Crystal & System & Functional & Remark & Initial-state O 1s binding-energy shift (relative to its element's mean in the defect-free film) [eV] & Initial-state O 1s binding-energy shift (relative to the same atom without the defect) [eV] \\
\hline
amorphous phase of In-Ga-Zn-O with 2:1:2 cation stoichiometry & O atom (bonded to 3 In; 3.23 Å from the defect) at an O vacancy holding one H (charge -1; as H on metal; the missing O was bonded to 2 In, 1 Ga and 1 Zn; nearest metals Zn at 1.9 Å, In at 2.0 Å, In at 2.5 Å, Ga at 2.6 Å and Zn at 3.2 Å) & r²SCAN & not checked against measurements; a learned potential made the glass; metals trap two of the electrons, and in HSE06 such forms are almost never as stable as charge +1; without the cell's charged background, about 0.2 eV higher per unit of positive charge; with the core hole its sign may differ & -0.19 & 0.19 \\
underdense amorphous InGaZnO$_4$ of density 5.53 g/cm³ & O atom (bonded to 3 In and 1 Ga; 2.93 Å from the defect) at interstitial H (charge +1; as a hydroxyl; nearest metals Ga at 2.3 Å, Ga at 2.3 Å, Zn at 2.5 Å, In at 2.9 Å and In at 3.0 Å) & r²SCAN & not checked against measurements; a learned potential made the glass; includes a lasting rearrangement of the glass; without the cell's charged background, about 0.2 eV higher per unit of positive charge; with the core hole its sign may differ & 0.18 & 0.20 \\
amorphous phase of In-Ga-Zn-O with 2:1:1 cation stoichiometry & O atom (bonded to 2 In and 1 Ga; 2.46 Å from the defect) at interstitial H (charge -1; as a hydroxyl; nearest metals Zn at 2.4 Å, Zn at 2.5 Å, In at 2.6 Å, In at 2.8 Å and In at 3.0 Å) & r²SCAN & not checked against measurements; a learned potential made the glass; metals trap two of the electrons, and in HSE06 such forms are almost never as stable as charge +1; without the cell's charged background, about 0.2 eV higher per unit of positive charge; with the core hole its sign may differ & -0.44 & -0.18 \\
amorphous phase of In-Ga-Zn-O with 1:2:1 cation stoichiometry & O atom (bonded to 4 Zn; 2.70 Å from the defect) at interstitial H (charge -1; as a hydroxyl; nearest metals Zn at 2.4 Å, Ga at 2.5 Å, Zn at 2.6 Å, Ga at 2.7 Å and Zn at 2.7 Å) & r²SCAN & not checked against measurements; a learned potential made the glass; it may ionize in a larger cell; metals trap two of the electrons, and in HSE06 such forms are almost never as stable as charge +1; without the cell's charged background, about 0.2 eV higher per unit of positive charge; with the core hole its sign may differ & -0.08 & -0.19 \\
amorphous phase of In-Ga-Zn-O with 1:3:6 cation stoichiometry & O atom (bonded to 1 In and 2 Zn; 2.57 Å from the defect) at interstitial H (charge -1; as a hydroxyl; nearest metals Zn at 2.4 Å, Ga at 2.4 Å, Zn at 2.6 Å, Ga at 2.9 Å and Zn at 3.2 Å) & r²SCAN & not checked against measurements; a learned potential made the glass; it may ionize in a larger cell; metals trap two of the electrons, and in HSE06 such forms are almost never as stable as charge +1; without the cell's charged background, about 0.2 eV higher per unit of positive charge; with the core hole its sign may differ & -0.36 & -0.10 \\
amorphous phase of In-Ga-Zn-O with 5:1:6 cation stoichiometry & O atom (bonded to 2 In and 2 Zn; 3.40 Å from the defect) at interstitial H (charge +1; as a hydroxyl; nearest metals Zn at 2.5 Å, In at 2.5 Å, Ga at 2.6 Å, Zn at 2.7 Å and Zn at 3.0 Å) & r²SCAN & not checked against measurements; a learned potential made the glass; includes a lasting rearrangement of the glass; without the cell's charged background, about 0.2 eV higher per unit of positive charge; with the core hole its sign may differ & 0.43 & 0.18 \\
amorphous In-Ga-Zn oxide (In:Ga:Zn = 2:2:1) & O atom (bonded to 2 Ga and 2 Zn; 2.46 Å from the defect) at interstitial H (charge +1; as a hydroxyl; nearest metals Ga at 2.2 Å, Ga at 2.5 Å, Ga at 2.7 Å, In at 2.8 Å and Ga at 3.3 Å) & r²SCAN & not checked against measurements; a learned potential made the glass; without the cell's charged background, about 0.2 eV higher per unit of positive charge; with the core hole its sign may differ & 0.20 & 0.05 \\
amorphous phase of In-Ga-Zn-O with 5:1:3 cation stoichiometry & O atom (bonded to 2 In and 2 Zn; 2.73 Å from the defect) at an O vacancy holding one H (charge +1; as H on metal; the missing O was bonded to 2 In and 2 Zn; nearest metals Zn at 1.7 Å, In at 2.5 Å, In at 2.7 Å, Zn at 2.8 Å and Ga at 3.1 Å) & r²SCAN & not checked against measurements; a learned potential made the glass; includes a lasting rearrangement of the glass; without the cell's charged background, about 0.2 eV higher per unit of positive charge; with the core hole its sign may differ & 0.30 & -0.06 \\
amorphous phase of In-Ga-Zn-O with 1:3:2 cation stoichiometry & O atom (bonded to 2 Ga and 1 Zn; 3.30 Å from the defect) at an O vacancy holding two H (charge +2; as one H on metal and a hydroxyl; the missing O was bonded to 1 Ga and 3 Zn; nearest metals Ga at 1.7 Å, Zn at 2.1 Å, Zn at 2.2 Å, Zn at 2.7 Å and Ga at 3.0 Å) & r²SCAN & not checked against measurements; a learned potential made the glass; includes a lasting rearrangement of the glass; without the cell's charged background, about 0.2 eV higher per unit of positive charge; with the core hole its sign may differ & -0.21 & -0.15 \\
amorphous In-Ga oxide (In:Ga = 1:2) & O atom (bonded to 2 Ga; 3.71 Å from the defect) at interstitial H (charge -1; as a hydroxyl; nearest metals In at 2.6 Å, In at 2.7 Å, Ga at 2.9 Å, Ga at 3.0 Å and Ga at 3.2 Å) & r²SCAN & not checked against measurements; a learned potential made the glass; metals trap two of the electrons, and in HSE06 such forms are almost never as stable as charge +1; includes a lasting rearrangement of the glass; without the cell's charged background, about 0.2 eV higher per unit of positive charge; with the core hole its sign may differ & -0.29 & 0.01 \\
amorphous phase of In-Ga-Zn-O with 3:1:2 cation stoichiometry & O atom (bonded to 1 In and 3 Zn; 3.09 Å from the defect) at an O vacancy (charge +2; the missing O was bonded to 1 In, 1 Ga and 2 Zn; nearest metals Ga at 1.9 Å, In at 2.4 Å, Zn at 2.4 Å, Zn at 2.9 Å and Zn at 3.0 Å) & r²SCAN & not checked against measurements; a learned potential made the glass; includes a lasting rearrangement of the glass; without the cell's charged background, about 0.2 eV higher per unit of positive charge; with the core hole its sign may differ & 0.34 & 0.17 \\
amorphous phase of In-Ga-Zn-O with 4:1:1 cation stoichiometry & O atom (bonded to 3 In and 1 Ga; 2.52 Å from the defect) at an O vacancy holding one H (charge -1; as H on metal; the missing O was bonded to 2 In and 2 Ga; nearest metals Ga at 1.8 Å, Ga at 2.2 Å, In at 2.3 Å, In at 2.3 Å and Ga at 3.4 Å) & r²SCAN & not checked against measurements; a learned potential made the glass; the structure isn't a minimum in HSE06; it may ionize in a larger cell; metals trap two of the electrons, and in HSE06 such forms are almost never as stable as charge +1; without the cell's charged background, about 0.2 eV higher per unit of positive charge; with the core hole its sign may differ & 0.01 & 0.14 \\
a-In$_2$O$_3$ & O atom (bonded to 4 In; 3.28 Å from the defect) at interstitial H (charge -1; as a hydroxyl; nearest metals In at 2.5 Å, In at 2.5 Å, In at 2.6 Å, In at 2.8 Å and In at 2.8 Å) & r²SCAN & not checked against measurements; a learned potential made the glass; it may ionize in a larger cell; metals trap two of the electrons, and in HSE06 such forms are almost never as stable as charge +1; includes a lasting rearrangement of the glass; without the cell's charged background, about 0.2 eV higher per unit of positive charge; with the core hole its sign may differ & 0.02 & 0.01 \\
amorphous phase of In-Ga-Zn-O with 3:1:1 cation stoichiometry & O atom (bonded to 1 In and 3 Zn; 2.69 Å from the defect) at an O vacancy holding two H (charge +2; as one H on metal and a hydroxyl; the missing O was bonded to 1 In and 3 Zn; nearest metals In at 2.0 Å, Zn at 2.1 Å, Zn at 2.3 Å, Zn at 2.8 Å and Zn at 3.1 Å) & r²SCAN & not checked against measurements; a learned potential made the glass; without the cell's charged background, about 0.2 eV higher per unit of positive charge; with the core hole its sign may differ & 0.39 & 0.57 \\
amorphous In-Ga-Zn oxide (In:Ga:Zn = 2:1:3) & O atom (bonded to 3 In and 1 Zn; 2.89 Å from the defect) at an O vacancy (charge +2; the missing O was bonded to 1 In, 1 Ga and 2 Zn; nearest metals Zn at 1.8 Å, In at 2.1 Å, Zn at 2.5 Å, Ga at 2.7 Å and Zn at 3.1 Å) & r²SCAN & not checked against measurements; a learned potential made the glass; includes a lasting rearrangement of the glass; without the cell's charged background, about 0.2 eV higher per unit of positive charge; with the core hole its sign may differ & -0.19 & -0.06 \\
amorphous phase of In-Ga-Zn-O with 3:2:1 cation stoichiometry & O atom (bonded to 2 Ga and 1 Zn; 2.77 Å from the defect) at interstitial H (charge -1; as H on metal; nearest metals In at 1.7 Å, Zn at 2.8 Å, In at 3.1 Å, Ga at 3.2 Å and Ga at 3.2 Å) & r²SCAN & not checked against measurements; a learned potential made the glass; usually not the lowest form at this charge; without the cell's charged background, about 0.2 eV higher per unit of positive charge; with the core hole its sign may differ & 0.16 & 0.00 \\
amorphous phase of In-Ga-Zn-O with 4:2:3 cation stoichiometry & O atom (neighbours Zn at 1.93 Å (which has 4 O), Zn at 1.99 Å (4 O), Zn at 2.00 Å (4 O), In at 2.14 Å (5 O); 2.71 Å from the defect) at interstitial H (charge -1; as H on metal; nearest metals Zn at 1.8 Å, In at 1.9 Å, Zn at 3.0 Å, Zn at 3.1 Å and In at 3.2 Å) & r²SCAN & not checked against measurements; a learned potential made the glass; usually not the lowest form at this charge; without the cell's charged background, about 0.2 eV higher per unit of positive charge; with the core hole its sign may differ & 0.09 & -0.43 \\
a-Ga$_2$O$_3$ & O atom (bonded to 3 Ga; 2.80 Å from the defect) at interstitial H (charge +1; as a hydroxyl; nearest metals Ga at 2.5 Å, Ga at 2.7 Å, Ga at 2.8 Å, Ga at 2.8 Å and Ga at 2.8 Å) & r²SCAN & not checked against measurements; a learned potential made the glass; without the cell's charged background, about 0.2 eV higher per unit of positive charge; with the core hole its sign may differ & 0.46 & 0.25 \\
amorphous phase of In-Ga-Zn-O with 10:1:1 cation stoichiometry & O atom (of a hydroxyl; neighbours In at 2.08 Å (which has 5 O), In at 2.12 Å (5 O); H at 1.008 Å; 1.01 Å from the defect) at interstitial H (charge -1; as a hydroxyl; nearest metals In at 2.6 Å, In at 2.6 Å, In at 2.8 Å, In at 2.9 Å and In at 3.0 Å) & r²SCAN & not checked against measurements; a learned potential made the glass; it may ionize in a larger cell; metals trap two of the electrons, and in HSE06 such forms are almost never as stable as charge +1; includes a lasting rearrangement of the glass; without the cell's charged background, about 0.2 eV higher per unit of positive charge; with the core hole its sign may differ & 0.34 & 0.32 \\
gallium zinc oxide (amorphous, 5 Ga per 1 Zn) & O atom (bonded to 2 Ga; 3.70 Å from the defect) at an O vacancy (charge +2; the missing O was bonded to 1 Ga and 2 Zn; nearest metals Ga at 2.3 Å, Zn at 2.9 Å, Ga at 2.9 Å, Zn at 2.9 Å and Ga at 3.3 Å) & r²SCAN & not checked against measurements; a learned potential made the glass; without the cell's charged background, about 0.2 eV higher per unit of positive charge; with the core hole its sign may differ & -1.08 & -0.01 \\
amorphous phase of In-Ga-Zn-O with 1:1:2 cation stoichiometry & O atom (bonded to 1 In and 3 Zn; 3.75 Å from the defect) at an O vacancy holding one H (charge +1; as H on metal; the missing O was bonded to 1 In and 2 Zn; nearest metals Zn at 1.8 Å, Zn at 1.9 Å, In at 2.8 Å, Zn at 2.8 Å and Zn at 3.3 Å) & r²SCAN & not checked against measurements; a learned potential made the glass; without the cell's charged background, about 0.2 eV higher per unit of positive charge; with the core hole its sign may differ & 0.69 & 0.20 \\
indium zinc oxide (amorphous, 1 In per 3 Zn) & O atom (bonded to 4 Zn; 2.46 Å from the defect) at interstitial H (charge -1; as H on metal; nearest metals Zn at 1.7 Å, Zn at 1.8 Å, Zn at 2.5 Å, Zn at 2.6 Å and Zn at 3.0 Å) & r²SCAN & not checked against measurements; a learned potential made the glass; usually not the lowest form at this charge; includes a lasting rearrangement of the glass; without the cell's charged background, about 0.2 eV higher per unit of positive charge; with the core hole its sign may differ & -0.43 & -0.05 \\
amorphous In-Ga oxide (In:Ga = 1:1) & O atom (bonded to 3 Ga; 3.23 Å from the defect) at an O vacancy holding one H (charge +1; as H on metal; the missing O was bonded to 2 In and 2 Ga; nearest metals In at 2.2 Å, Ga at 2.4 Å, Ga at 2.4 Å, In at 2.8 Å and Ga at 3.4 Å) & r²SCAN & not checked against measurements; a learned potential made the glass; without the cell's charged background, about 0.2 eV higher per unit of positive charge; with the core hole its sign may differ & 0.34 & -0.14 \\
amorphous phase of In-Ga-Zn-O with 1:4:1 cation stoichiometry & O atom (neighbours Ga at 1.89 Å (which has 4 O), Ga at 1.91 Å (5 O), Ga at 2.03 Å (4 O); 2.38 Å from the defect) at interstitial H (charge -1; as H on metal; nearest metals Zn at 1.6 Å, Ga at 1.8 Å, Ga at 2.7 Å, Ga at 3.4 Å and Ga at 3.4 Å) & r²SCAN & not checked against measurements; a learned potential made the glass; usually not the lowest form at this charge; without the cell's charged background, about 0.2 eV higher per unit of positive charge; with the core hole its sign may differ & 0.40 & -0.92 \\
gallium zinc oxide (amorphous, 1 Ga per 2 Zn) & O atom (bonded to 4 Zn; 3.17 Å from the defect) at interstitial H (charge +1; as a hydroxyl; nearest metals Zn at 2.3 Å, Ga at 2.4 Å, Ga at 2.8 Å, Zn at 3.0 Å and Zn at 3.1 Å) & r²SCAN & not checked against measurements; a learned potential made the glass; includes a lasting rearrangement of the glass; without the cell's charged background, about 0.2 eV higher per unit of positive charge; with the core hole its sign may differ & 0.26 & -0.05 \\
gallium zinc oxide (amorphous, 1 Ga per 1 Zn) & O atom (bonded to 1 Ga and 2 Zn; 3.76 Å from the defect) at an O vacancy (charge 0; the missing O was bonded to 1 Ga and 2 Zn; nearest metals Ga at 1.4 Å, Zn at 1.6 Å, Zn at 2.2 Å, Ga at 3.1 Å and Ga at 3.5 Å) & r²SCAN & not checked against measurements; a learned potential made the glass; with the core hole its sign may differ & -0.43 & -0.10 \\
amorphous In-Ga oxide (In:Ga = 2:1) & O atom (bonded to 2 In and 1 Ga; 1.62 Å from the defect) at interstitial H (charge -1; as a hydroxyl; nearest metals In at 2.4 Å, In at 2.6 Å, In at 2.7 Å, In at 2.8 Å and Ga at 3.1 Å) & r²SCAN & not checked against measurements; a learned potential made the glass; metals trap two of the electrons, and in HSE06 such forms are almost never as stable as charge +1; without the cell's charged background, about 0.2 eV higher per unit of positive charge; with the core hole its sign may differ & -0.14 & 0.44 \\
amorphous phase of In-Ga-Zn-O with 1:1:4 cation stoichiometry & O atom (bonded to 1 In, 1 Ga and 1 Zn; 2.96 Å from the defect) at an O vacancy holding one H (charge -1; as H on metal; the missing O was bonded to 1 Ga and 3 Zn; nearest metals Ga at 1.7 Å, Zn at 2.0 Å, Zn at 2.5 Å, Zn at 2.6 Å and Zn at 3.3 Å) & r²SCAN & not checked against measurements; a learned potential made the glass; it may ionize in a larger cell; metals trap two of the electrons, and in HSE06 such forms are almost never as stable as charge +1; includes a lasting rearrangement of the glass; without the cell's charged background, about 0.2 eV higher per unit of positive charge; with the core hole its sign may differ & -0.51 & -0.12 \\